DFT results

| Crystal | System | Method | Remark | Result |
|---|---|---|---|---|
| bare TiN(100) | reaction Co(iPr-amd)2 → C16H33CoN4* + H* (by C-H scission, with the H going to the surface's N; Co(iPr-amd)2 = bis(N,N'-diisopropylacetamidinato)cobalt), 1.78 nm² cell, gas at 10 Pa | transition-state theory on rev-vdW-DF2//r2SCAN+rVV10 | this method missed its lab check on sticking probabilities; the adsorbed molecule has a nearly broken bond; the product can fall back, so it assumes a further step that takes 1 s | log10 of the net rate per site in s⁻¹, ignoring competing reactions (150 °C) -14.0; log10 of the net rate per site in s⁻¹, ignoring competing reactions (250 °C) -11.7; log10 of the net rate per site in s⁻¹, ignoring competing reactions (350 °C) -10.1; log10 of the net rate per site in s⁻¹, ignoring competing reactions (450 °C) -9.2 |
| amorphous HfO2 with 6.7 OH per nm² | SiCl4 adsorbed, 1.19 nm² cell | optB88-vdW//r2SCAN+rVV10 | not checked against measurements; one patch of a glass that a learned potential made | molecular adsorption energy (negative if bound) -1.30 eV |
| dried amorphous SiO2, with strained, exposed Si and 1.4 free OH per nm² | reaction O-H* + RuCp2 → O-Ru(C5H5)* + CpH (RuCp2 = bis(cyclopentadienyl)ruthenium), 1.45 nm² cell, gas at 10 Pa | transition-state theory on HSE06-D3(BJ)//r2SCAN+rVV10 | r2SCAN+rVV10 missed its lab check on sticking probabilities; one patch of a glass that a learned potential made; the slab has a lower form | Arrhenius activation energy of the reaction from the adsorbed state (250 °C) 2.10 eV; log10 of the rate constant of the reaction from the adsorbed state in s⁻¹ (250 °C) -8.1; log10 of the reverse rate constant in s⁻¹ (250 °C) 6.9; log10 of the reaction probability per collision (250 °C) -18.5 |
| Cu(111) (clean surface) | reaction C2H5S2* → C2H4S + SH* at a full inhibitor layer of 1,2-ethanedithiol (bound by ethanedithiol → C2H5S2* + ½ H2; 6.1 per nm²), slab cell with a surface area of 1.48 nm² | rev-vdW-DF2//r2SCAN+rVV10 | r2SCAN+rVV10 missed its lab check on layers' densities and losses | reaction energy (to the adsorbed products) 0.97 eV; reaction energy (to the separated products) 1.40 eV; desorption energy of the gaseous product 0.43 eV |